| Compound | Space group | Method | Directionally averaged hole effective mass (harmonic mean) [m_e] |
|---|---|---|---|
| Be1 Hg1 Mg2 Te4 | P3m1 | LDA (VWN) | 0.204 |